Q: What does DFT (r2SCAN) give for IrNbO6Sr2 [C2/m, No. 12]?
A: The main component Vzz of the EFG tensor at Sr is -2.44 ×10²¹ V/m², the Sr-site field-gradient asymmetry parameter is 0.57, the unsigned quadrupole coupling constant (QCC) of Sr is 18.0 MHz, the frequency of the uppermost Sr NQR line is 2.91 MHz, the main component Vzz of the EFG tensor at Nb is 0.68 ×10²¹ V/m² and the Nb-site field-gradient asymmetry parameter is 0.17.

Task: estimate the DFT (r2SCAN) result for AgZnScF6 [P-31c].
Answer: main component Vzz of the EFG tensor at Ag 0.40 ×10²¹ V/m², Ag-site field-gradient asymmetry parameter 0.00, main component Vzz of the EFG tensor at Zn 1.44 ×10²¹ V/m², Zn-site field-gradient asymmetry parameter 0.00, unsigned quadrupole coupling constant (QCC) of Zn 4.24 MHz and frequency of the uppermost Zn NQR line 1.27 MHz

Task: estimate the r²SCAN+rVV10 result for AlCuTe4Zn2 [I-42m, No. 121].
Answer: main component Vzz of the EFG tensor at Te 12.7 ×10²¹ V/m² and Te-site field-gradient asymmetry parameter 0.97

Q: What does DFT (r2SCAN) give for CeCuGa3 [I4mm, No. 107]?
A: The main component Vzz of the EFG tensor at Cu is -0.51 ×10²¹ V/m², the Cu-site field-gradient asymmetry parameter is 0.29, the unsigned quadrupole coupling constant (QCC) of Cu is 2.72 MHz and the frequency of the uppermost Cu NQR line is 1.38 MHz.

Q: What does DFT (r2SCAN) give for FeMo2W8 [C2/m, No. 12]?
A: The main component Vzz of the EFG tensor at Mo is -1.15 ×10²¹ V/m², the Mo-site field-gradient asymmetry parameter is 0.96, the unsigned quadrupole coupling constant (QCC) of Mo is 0.610 MHz, the frequency of the uppermost Mo NQR line is 0.162 MHz, the main component Vzz of the EFG tensor at Fe is 0.34 ×10²¹ V/m² and the Fe-site field-gradient asymmetry parameter is 0.26.

Task: estimate the DFT (r2SCAN) result for Lu7Te [Cmcm].
Answer: main component Vzz of the EFG tensor at Te -15.8 ×10²¹ V/m² and Te-site field-gradient asymmetry parameter 0.49

Q: What does r²SCAN+rVV10 give for Bi2CsIn2 [I4/mmm, No. 139]?
A: The main component Vzz of the EFG tensor at Cs is 0.04 ×10²¹ V/m², the Cs-site field-gradient asymmetry parameter is 0.00, the unsigned quadrupole coupling constant (QCC) of Cs is 0.0034 MHz, the frequency of the uppermost Cs NQR line is 0.0007 MHz, the main component Vzz of the EFG tensor at In is -2.85 ×10²¹ V/m² and the In-site field-gradient asymmetry parameter is 0.00.

Q: What does DFT (r2SCAN) give for La3Pd8Ag [R3m]?
A: The main component Vzz of the EFG tensor at Ag is -2.12 ×10²¹ V/m² and the Ag-site field-gradient asymmetry parameter is 0.00.